Simulation summary

At the LAK on r2SCAN geometries level, an O atom (bonded to 2 In, 1 Ga and 1 Zn at 1.99 to 2.30 Å) in low-density non-crystalline InGaZnO₄ (mass density 4.75 g/cm³) (pristine, quenched model 1) (remark: such values missed their lab check; a learned potential made the glass) shows a quadrupole coupling C_Q of ¹⁷O of 2.61 MHz.